La2HfO2 in I4/mmm | HISS+SOC | density of states within about 0.2 eV of the Fermi energy 0.594 states/eV per atom
C2H2N2S in Pnma, at 8 GPa | DFT-LDA | calculated band-gap energy 1.75 eV